DFT results

Within GW (G0W0@r2SCAN), a (110) slab of In2PBi (space group #122) (8.9 Å thick layer) is found to have a calculated energy band gap of 1.5 eV.